Simulation summary

According to DFT (r2SCAN), Nb₃Se [Pm3̄n] (same cell size and shape as Nb₃Te) has a density of states within about 0.2 eV of the Fermi level of 0.555 states/eV per atom.

At the MACE-MPA-0 (machine-learned potential) level, Sn₂SiSe₃S [Cm] (ordered, space group Cm, 39% unlike pairs) shows a volume of 32.0 Å³/atom.

At the DFT (r2SCAN) level, FeNi [Pm3̄m] shows a calculated band gap of 0.00 eV.

According to rSCAN, Mn₂CoSi [F4̄3m] has a net magnetic moment of 2.08 μB/atom.

According to DFT-LDA, GeSb₆S₁₀ [R3̄m] has a calculated band gap of 0.39 eV.

At the DFT (r2SCAN) level, K₂PdF₃Cl [Amm2] shows a volume of 19.7 Å³/atom.

At the PET-MAD-S 1.6 (machine-learned potential) level, Ba7Sc3N2 [I4/mmm] shows a formation energy of 0.14 eV/atom.

At the r2SCAN+rVV10 level, PbMgSe₂ [Pmmn] (strained +1.5% in shear between [010] and [100]) shows a calculated smallest direct gap of 1.711 eV.

At the PBE0 level, cubic indium germanate ((111) in-plane biaxial strain of -0.75%) shows a calculated smallest direct gap of 3.969 eV. When unstrained In2Ge2O7 (C2/m) is measured, the band gap is 4.43 eV.

According to MACE-MPA-0 (machine-learned potential), Ti4WCu3 [P4/mmm] has an elastic constant C44 of 66.66 GPa, a Poisson's ratio (Hill average) of 0.336, a longitudinal speed of sound in a polycrystal of 4.864 km/s, a transverse speed of sound in a polycrystal of 2.416 km/s and an elastic Debye temperature of 327.4 K.

According to SevenNet-0 (machine-learned potential), ordered Mg₀.₅Zn₀.₅O [C2/m] has a volume of 9.9 Å³/atom.

According to DFT (r2SCAN), NaCuMnSe₂ [Cm] ((001) in-plane biaxial strain of +1.6%) has a largest spin moment on one atom of 4.268 μB, an energy relative to the unstrained cell of 3.208 meV/atom and a mean in-plane stress, positive in tension of 1.558 GPa.

According to MACE-MPA-0 (machine-learned potential), Sc2TiSbO6 [R3] has a formation energy of -2.88 eV/atom.

At the DFT-LDA level, bismuth oxyselenide [I4/mmm] (strained +0.75% in shear between [001] and [100]) shows a calculated smallest direct gap of 1.524 eV.

At the PET-MAD-S 1.6+D3(BJ) (machine-learned potential) level, KAu2As [Cmcm] shows a bulk modulus of 29 GPa.

According to hybrid DFT (HSE06), HfTiRuNi [P4mm] has a density of states within about 0.2 eV of the Fermi level of 0.502 states/eV per atom and a mean Fermi velocity of 5.478 10⁵ m/s.

According to MACE-MPA-0 (machine-learned potential), W₃Mo₄ [I4/mmm] has an elastic constant C44 of 112.4 GPa, a Poisson's ratio (Hill average) of 0.326, a longitudinal speed of sound in a polycrystal of 6.027 km/s, a transverse speed of sound in a polycrystal of 3.060 km/s and an elastic Debye temperature of 406.7 K.

According to MACE-MPA-0 (machine-learned potential), Pb4TiRuO8 [Cmmm] (remark: without LO-TO splitting) has a highest zone-center phonon frequency of 709 cm-1.

At the PET-OMat-S (machine-learned potential) level, Ti₂CoAl₅ [C2/m] shows a formation energy of -0.26 eV/atom.

At the MACE-MPA-0 (machine-learned potential) level, CdLa₂MnO₆ [R3] (ordered, space group R3, 57% unlike pairs) shows a bulk modulus of 129 GPa.

At the hybrid DFT (HSE06) level, TaCu [Cmcm] shows a calculated band gap of 0.00 eV.

According to DFT (PBEsol), LaRuMnSi₂ [F222] has a formation energy of -0.70 eV/atom.

According to DFT (PBEsol), Sr₂CoGe [R3m] (+2% [0001] uniaxial strain) (remark: doubtful) has a mean Fermi velocity of 2.635 10⁵ m/s.

At the LAK level, Hf3ZrFe4 [P4/mmm] shows a density of states within about 0.4 eV of the Fermi level of 0.234 states/eV per atom.

At the DFT-LDA level, Ag [Fm-3m] shows a density of states within about 0.2 eV of the Fermi level of 0.256 states/eV per atom and a mean Fermi velocity of 14.47 10⁵ m/s.

At the hybrid DFT (HSE06) level, gallium vanadate [P2/c] shows a calculated smallest direct gap of 2.815 eV and a median energy of the optical transitions of 6.123 eV.

At the hybrid DFT (HSE06) level, Eu₂CdAsSb [Cmc2₁] shows a largest spin moment on one atom of 6.716 μB.

At the r2SCAN-L level, Nb₄TaC₄ [I4/m] shows a density of states within about 0.2 eV of the Fermi level of 0.354 states/eV per atom.

According to BEEF-vdW, Ni₃CuIn₂ [P3m1] (same cell size and shape as Au₃CuIn₂) (remark: doubtful: a control may not isolate what it is meant to, or may not be quite as described) has a density of states within about 0.2 eV of the Fermi level of 1.130 states/eV per atom, a spin polarisation near the Fermi level of -17.74 % and a largest spin moment on one atom of 0.122 μB.

At the AM05 level, face-centered cubic aluminum (strained +2.25% in shear between [001] and [110]) shows a density of states within about 0.2 eV of the Fermi level of 0.381 states/eV per atom and a mean Fermi velocity of 14.70 10⁵ m/s.

According to DFT (r2SCAN), BaCu₂SiTe₄ [I222] has a median energy of the optical transitions of 4.263 eV.

At the DFT (r2SCAN) level, Sr3SnS4 [Pm-3m] shows a mean electron effective mass of 0.13 m_e.